a 5-layer stack of BN in Ab Bc Ab Ba Ac stacking, sites lettered from the bottom, anions in capitals
functional: r²SCAN+rVV10
remark: not checked against measurements
conduction band minimum relative to the vacuum above (at M): -1.074 eV
share of the conduction band minimum on layer 1 from the bottom: 4 %
share of the conduction band minimum on layer 2 from the bottom: 30 %
share of the conduction band minimum on layer 3 from the bottom: 34 %
share of the conduction band minimum on layer 4 from the bottom: 24 %
share of the conduction band minimum on layer 5 from the bottom: 8 %